First-principles data

a-InGaZnO₄ cooled at a rate of 3 × 10¹² K/s, H atom (neighbours Ga at 1.68 Å (which has 4 O), Ga at 1.93 Å (3 O); nearest O at 2.58 and 2.60 Å) at an O vacancy holding one H (charge 0; as H on metal; the missing O was bonded to 3 Ga; nearest metals Ga at 1.7 Å, Ga at 1.9 Å, Ga at 2.2 Å, Ga at 3.0 Å and Zn at 3.4 Å) | LAK on r²SCAN geometries (remark: a learned potential made the glass; this form is never the stable one in HSE06) | s-orbital spin population in the atom's PAW sphere: 0.037 electrons